Calculated properties

| Compound | Case | Theory | Remark | ε(+1/0) − E_VBM, a-InGaZn₄O₇ [eV] |
|---|---|---|---|---|
| an O vacancy near the interface of amorphous Al2O3 on amorphous InGaZn4O7 | 0.1 Å into the amorphous Al2O3 from interface 1, at a site bonded to 2 Al + 2 Zn | TASK | one site in one model; a metastable level in HSE06; not converged with the cell's size; the same calculation in HSE06 missed its lab check | 1.46 |